Computed values

DD-RSH-CAM run on 4H-SiC in P63mc, point defect Zn_Si, lattice site of multiplicity 2 and Wyckoff letter b, bonded to 4 C, bond lengths averaging 1.89 Å finished: nearest-neighbour distance dNN of Zn (neighbour: C), charge +1 = 2.07 Å, off-center distance of the Zn dopant, charge state +1 = 0.02 Å, nearest-neighbour distance dNN of Zn (neighbour: C), charge 0 = 1.98 Å, off-center distance of the Zn dopant, charge state 0 = 0.07 Å, nearest-neighbour distance dNN of Zn (neighbour: C), charge -1 = 2.01 Å, off-center distance of the Zn dopant, charge state -1 = 0.08 Å